tetragonal CdHg2Zn2Te5 in I-4m2; PBEsol (remark: without LO-TO splitting); highest Γ-point phonon frequency 179 cm⁻¹
trigonal Ti4CSb2P in P-3m1; PET-OMat-S (machine-learned potential) (remark: without LO-TO splitting); highest Γ-point phonon frequency 497 cm⁻¹
SnGe3O4 in P1; MACE-MPA-0 (machine-learned potential) (remark: doubtful: it includes the strain energy of another functional's geometry); ΔE_mix vs. Pca21 GeO and Pca21 SnO -7.319 meV per atom
trigonal NiRe2O8 in P-3m1, (0001) biaxial strain, ε = +2%; LDA+U; computed bandgap 3.61 eV
rhombohedral Y2ZnGeO6 in R-3; SevenNet-0 (machine-learned potential); Hill shear modulus 51.85 GPa; modulus of elasticity (Hill average) 138.2 GPa; C11 256.6 GPa; C12 144.0 GPa; C13 67.29 GPa; C33 199.3 GPa
hexagonal SrBaNI in P-6m2; GLLB-SC; effective mass of electrons 0.66 m_e
trigonal Pb2GeSi9 in P3m1; SCAN; volume 22.9 Å³/atom
rhombohedral CsInO2 in R-3m; MACE-MPA-0 (machine-learned potential); formation energy from the elements -1.53 eV atom⁻¹